Computed values

normal-density SiO2 continuous random network generated by bond switching, reaction Si-O + H2O → Si-OH + H-O of one molecule with one Si-O bond, at one 1.64 Å bond picked for a low product, with the attacked Si bonded to 4 O, and the leaving O to 2 Si at an angle of 143° to the bond
functional: PBE0-D3(BJ) on r2SCAN+rVV10 geometries
remark: the glass is a bond-switching model
calculated supercell bandgap at the Γ point prior to insertion of the molecule: 8.31 eV
calculated band gap Eg of the simulation cell (Γ point, pre-reactive complex): 7.70 eV
calculated Γ-point band gap of the cell at the transition state: 8.00 eV
calculated Eg (supercell, Γ, product state): 8.04 eV

amorphous silicon nitride with excess silicon and 13 at.% incorporated H (SiN:H, simulated as Si52N56H16), reaction Si-H + HF → Si-F + H2 of one molecule with one Si-H bond, at one 1.49 Å bond picked for a low product, with the attacked Si bonded to 1 H and 3 N, and the leaving H to 1 Si
functional: PBE0-D3(BJ) on r2SCAN+rVV10 geometries
remark: the glass is a bond-switching model
calculated supercell bandgap at the Γ point prior to insertion of the molecule: 3.99 eV
calculated band gap Eg of the simulation cell (Γ point, pre-reactive complex): 4.11 eV
calculated Γ-point band gap of the cell at the transition state: 3.99 eV
calculated Eg (supercell, Γ, product state): 3.98 eV

porous organosilicate glass (SiCOH) with two methyl groups to three Si (modelled as Si27C18O45H54), reaction Si-CH3 + H2O → Si-OH + CH4 of one molecule with one Si-CH3 bond, at one 1.84 Å bond picked for a low transition state, with the attacked Si bonded to 3 O and 1 C, and the leaving C to 3 H and 1 Si at angles of 110°, 111° and 111° to the bond
functional: PBE0-D3(BJ) on r2SCAN+rVV10 geometries
remark: the glass is a bond-switching model
calculated supercell bandgap at the Γ point prior to insertion of the molecule: 7.77 eV
calculated band gap Eg of the simulation cell (Γ point, pre-reactive complex): 7.53 eV
calculated Γ-point band gap of the cell at the transition state: 6.52 eV
calculated Eg (supercell, Γ, product state): 7.77 eV

amorphous Zn2SiO4, reaction Zn-O + H2O → Zn-OH + H-O of one molecule with one Zn-O bond, at one 1.96 Å bond picked as typical, with the attacked Zn bonded to 4 O, and the leaving O to 1 Si and 2 Zn at angles of 113° and 121° to the bond
functional: PBE0-D3(BJ) on r2SCAN+rVV10 geometries
remark: a learned potential made the glass
calculated supercell bandgap at the Γ point prior to insertion of the molecule: 4.85 eV
calculated band gap Eg of the simulation cell (Γ point, pre-reactive complex): 4.96 eV
calculated Γ-point band gap of the cell at the transition state: 4.97 eV
calculated Eg (supercell, Γ, product state): 4.87 eV

amorphous carbon-doped silicon oxide (SiCOH) with a methyl/Si molar ratio of one third (represented by Si30C10O55H30), reaction Si-O + HCl → Si-Cl + H-O of one molecule with one Si-O bond, at one 1.63 Å bond picked for a low product, with the attacked Si bonded to 3 O and 1 C, and the leaving O to 2 Si at an angle of 151° to the bond
functional: r2SCAN+rVV10
remark: the glass is a bond-switching model
calculated supercell bandgap at the Γ point prior to insertion of the molecule: 6.20 eV
calculated band gap Eg of the simulation cell (Γ point, pre-reactive complex): 6.11 eV
calculated Γ-point band gap of the cell at the transition state: 5.41 eV
calculated Eg (supercell, Γ, product state): 6.11 eV

amorphous Hf2Si2O5N2, reaction Si-O + H2O → Si-OH + H-O of one molecule with one Si-O bond, at one 1.59 Å bond picked as typical, with the attacked Si bonded to 3 O and 1 N, and the leaving O to 2 Si at an angle of 171° to the bond
functional: PBE0-D3(BJ) on r2SCAN+rVV10 geometries
remark: a learned potential made the glass; the attacked bond doesn't fully break
calculated Eg (supercell, Γ, product state): 4.83 eV

amorphous GeO2, reaction Ge-O + HF → Ge-F + H-O of one molecule with one Ge-O bond, at one 1.73 Å bond picked for a low transition state, with the attacked Ge bonded to 4 O, and the leaving O to 2 Ge at an angle of 130° to the bond
functional: PBE0-D3(BJ) on r2SCAN+rVV10 geometries
remark: a learned potential made the glass; the attacked bond doesn't fully break
calculated Γ-point band gap of the cell at the transition state: 5.74 eV
calculated Eg (supercell, Γ, product state): 5.71 eV

HfO2 in non-crystalline form, reaction Hf-O + HCl → Hf-Cl + H-O of one molecule with one Hf-O bond, at one 2.1 Å bond picked as typical, with the attacked Hf bonded to 7 O, and the leaving O to 3 Hf at angles of 110° and 118° to the bond
functional: PBE0-D3(BJ) on r2SCAN+rVV10 geometries
remark: a learned potential made the glass
calculated supercell bandgap at the Γ point prior to insertion of the molecule: 6.44 eV

Y2Si2O7 in non-crystalline form, reaction Y-O + H2O → Y-OH + H-O of one molecule with one Y-O bond, at one 2.19 Å bond picked as typical, with the attacked Y bonded to 7 O, and the leaving O to 1 Si and 2 Y at angles of 108° and 141° to the bond
functional: PBE0-D3(BJ) on r2SCAN+rVV10 geometries
remark: a learned potential made the glass
calculated supercell bandgap at the Γ point prior to insertion of the molecule: 6.71 eV
calculated band gap Eg of the simulation cell (Γ point, pre-reactive complex): 6.76 eV

SiOCN (amorphous, 11 at% H, model formula Si40O40N18C10H14), reaction Si-O + H2O → Si-OH + H-O of one molecule with one Si-O bond, at one 1.63 Å bond picked as typical, with the attacked Si bonded to 2 O, 1 N and 1 C, and the leaving O to 2 Si at an angle of 126° to the bond
functional: PBE0-D3(BJ) on r2SCAN+rVV10 geometries
remark: the glass is a bond-switching model
calculated supercell bandgap at the Γ point prior to insertion of the molecule: 6.46 eV
calculated band gap Eg of the simulation cell (Γ point, pre-reactive complex): 6.50 eV

amorphous Al2O3, reaction Al-O + H2O → Al-OH + H-O of one molecule with one Al-O bond, at one 1.78 Å bond picked as typical, with the attacked Al bonded to 5 O, and the leaving O to 3 Al at angles of 129° and 136° to the bond
functional: PBE0-D3(BJ) on r2SCAN+rVV10 geometries
remark: a learned potential made the glass
calculated supercell bandgap at the Γ point prior to insertion of the molecule: 6.23 eV
calculated band gap Eg of the simulation cell (Γ point, pre-reactive complex): 6.26 eV

hydrogenated amorphous silicon carbonitride (a-SiCN:H, 39 at.% H, Si36N22C28H54 cell), reaction Si-CH3 + NH3 → Si-NH2 + CH4 of one molecule with one Si-CH3 bond, at one 1.87 Å bond picked as typical, with the attacked Si bonded to 2 N and 2 C, and the leaving C to 3 H and 1 Si at angles of 107°, 111° and 115° to the bond
functional: PBE0-D3(BJ) on r2SCAN+rVV10 geometries
remark: the glass is a bond-switching model
calculated supercell bandgap at the Γ point prior to insertion of the molecule: 5.41 eV
calculated band gap Eg of the simulation cell (Γ point, pre-reactive complex): 5.41 eV
calculated Γ-point band gap of the cell at the transition state: 4.40 eV
calculated Eg (supercell, Γ, product state): 5.39 eV